First-principles data

gaseous MoH3, name: molybdenum trihydride / ωB97M-V//ωB97X-D3(BJ) / multiplicity of the electronic ground state 4